Calculated properties

cubic GaAs, Ga vacancy complexed with a S-for-As substitution, charge 0, spin 1, about Cs symmetry, nucleus: As with 4 Ga at 2.45 to 2.47 Å, 4.07 Å from the atom with the most spin, mean of 2 alike
functional: hybrid DFT (HSE06)
remark: the ground state is unsure; the isotropic part lacks core polarization; in a test radical the isotropic part was over 25% off the all-electron value
⁷⁵As principal hyperfine coupling constant of smallest magnitude: -0.17 MHz
⁷⁵As hyperfine principal component A_2 (ordered by magnitude): -0.47 MHz
⁷⁵As principal hyperfine coupling constant of largest magnitude: 23.1 MHz